Calculated properties

At the r2SCAN meta-GGA level, MgZrAl2 (P4/mmm) shows a ΔHf of -0.40 eV per atom.
According to r2SCAN meta-GGA, ThSiTe (Pmma) (NM calculation) has a ΔHf of -1.01 eV per atom.
According to HSE (33% exact exchange) with charged-cell correction, GaAs, doped with 10^16.7 cm⁻³ Mg, grown at 520 °C with anion share 0.6 has an acceptor level EA of 0.0209 eV.
At the HSE06 hybrid DFT level, Y3AlO6 (Cmc21) shows a computed electronic band gap of 6.07 eV.